{"compound": "In7PAsSb5", "space_group": "P1", "system": "neutral arsenic-on-antimony antisite defect (As_{Sb}) (site 3 of 5), supercell of 28 atoms", "method": "mBEEF", "calculated HOMO-LUMO gap [eV]": 0.000}
{"compound": "(100)-oriented ordered In0.2Al0.8Sb surface", "space_group": "I-4m2", "system": "8.8 Å thick", "method": "HISS+SOC", "remark": "doubtful: it includes the strain energy of another functional's geometry", "surface energy σ [J m⁻²]": 0.63}
{"compound": "Pt8Al", "space_group": "I4/mmm", "method": "hybrid DFT (HSE06)", "density of states N(E) averaged over approximately E_F ± 0.2 eV [states/eV per atom]": 0.688}
{"compound": "YbMgSn", "space_group": "P31m", "system": "tin-site indium (In_{Sn}) (next to 3 Mg and 6 Yb), site fraction 1/9", "method": "DFT-PBEsol", "substitution energy E_sub [eV]": 0.67}
{"compound": "BaSrZnSeO6", "space_group": "F-43m", "method": "hybrid DFT (HSE06)", "formation energy per atom [eV per atom]": -1.83}
{"compound": "Ti4VAl2C3", "space_group": "R3m", "method": "r²SCAN+D3(BJ)-ATM", "density of states N(E) averaged over approximately E_F ± 0.4 eV [states/eV per atom]": 0.385}
{"compound": "Sc2Zn2Sn", "space_group": "P4/mbm", "system": "(100) surface, 6.8 Å film", "method": "DFT-PBEsol", "surface energy σ [J m⁻²]": 1.32}
{"compound": "Y2Ni2Sn", "system": "(100) slab, thickness t ≈ 7 Å (ordered-cell indices), Ir substitution at the outermost Ni sites", "method": "DFT (r2SCAN)", "remark": "doubtful", "density of states N(E) averaged over approximately E_F ± 0.2 eV [states/eV per atom]": 0.656}
{"compound": "Pt2Cu", "system": "(0001) slab, ca. 13 Å thick, outermost platinum exchanged for palladium", "method": "DFT-PBEsol", "remark": "doubtful", "density of states N(E) averaged over approximately E_F ± 0.2 eV [states/eV per atom]": 0.964}
{"compound": "Ti3Ni2Au3", "space_group": "P-62m", "system": "titanium-site scandium (Sc_{Ti}), site fraction 1/9", "method": "optB88-vdW", "remark": "doubtful: it includes the strain energy of another functional's geometry", "substitution energy E_sub [eV]": -0.75}
{"compound": "MgZn5Sc3As6", "space_group": "R3", "method": "hybrid DFT (HSE06)", "density of states N(E) averaged over approximately E_F ± 0.4 eV [states/eV per atom]": 0.358}
{"compound": "(101)-oriented SrNi2Si2 surface", "space_group": "I4/mmm", "system": "3.7 Å thick", "method": "DFT (LDA)", "electron work function [eV]": 4.53}
{"compound": "ordered Sn0.8Ge0.2Se", "space_group": "I4", "system": "germanium-site antimony (Sb_{Ge}), site fraction 1/4", "method": "DFT (LDA)", "remark": "doubtful: it includes the strain energy of another functional's geometry", "substitution energy E_sub [eV]": 0.39}
{"compound": "ZrIr2", "space_group": "Fd-3m", "method": "DFT-PBEsol", "density of states N(E) averaged over approximately E_F ± 0.4 eV [states/eV per atom]": 0.961}
{"compound": "(10-10)-oriented In5AlAs6 surface", "space_group": "P31m", "system": "19.1 Å thick", "method": "DFT (r2SCAN)", "E_vac − E_CBM [eV]": 4.16}
{"compound": "RuCo4Cu9", "space_group": "P-6m2", "system": "copper-site silver (Ag_{Cu}) (site 4 of 5), with 11.1% silver", "method": "PBEsol+SOC", "density of states N(E) averaged over approximately E_F ± 0.4 eV [states/eV per atom]": 0.865, "net spin magnetic moment per cell [μB]": 6.219, "maximum local spin moment [μB]": 1.607, "largest magnitude of the atomic orbital moment μ_L [μB]": 0.073}
{"compound": "Rb2TcF6", "space_group": "P-3m1", "system": "neutral fluorine vacancy (V_{F}), 27 atoms per supercell, pure elements as reference", "method": "DFT-PBEsol", "formation energy [eV]": 4.67}
{"compound": "YTi2Rh2", "space_group": "I4/mmm", "method": "optB86b-vdW", "density of states N(E) averaged over approximately E_F ± 0.2 eV [states/eV per atom]": 1.000}
{"compound": "Y2Pd6B", "space_group": "R-3m", "method": "mBEEF", "calculated band-gap energy [eV]": 0.00}
{"compound": "Ta4MoCr", "space_group": "P4/mmm", "system": "neutral tantalum-on-molybdenum antisite defect (Ta_{Mo}), supercell of 24 atoms", "method": "DFT-PBEsol", "density of states N(E) averaged over approximately E_F ± 0.4 eV [states/eV per atom]": 1.074}
{"compound": "CsTl3K4S4", "space_group": "Pm", "method": "DFT (r2SCAN)", "strong optical absorption onset E_onset at 10 μm⁻¹ [eV]": 2.724, "optical reflectance for 589 nm light [%]": 21.16, "refractive index n (λ = 589 nm)": 2.702, "optical constant k at λ = 589 nm": 0.056, "refractive index n (λ = 193 nm)": 1.196, "optical constant k at λ = 193 nm": 0.940}
{"compound": "Ni3CuAl2", "space_group": "Cmmm", "system": "neutral nickel vacancy (V_{Ni}) (next to 4 Al, 4 Cu and 4 Ni), supercell of 36 atoms", "method": "DFT (r2SCAN)", "density of states N(E) averaged over approximately E_F ± 0.4 eV [states/eV per atom]": 0.453}
{"compound": "Ni6Zn2C", "space_group": "P4/mmm", "system": "neutral nickel vacancy (V_{Ni}) (12-fold site), supercell of 36 atoms", "method": "DFT-PBEsol", "remark": "doubtful: the average over energy may be far from the value at the Fermi level itself, and can even change the other way", "density of states N(E) averaged over approximately E_F ± 0.4 eV [states/eV per atom]": 0.655}
{"compound": "Ta4CoAl", "space_group": "P4/mcc", "method": "DFT-PBEsol", "frequency of the lowest Γ-point optical mode (negative values denote imaginary frequencies) [1/cm]": 61.10}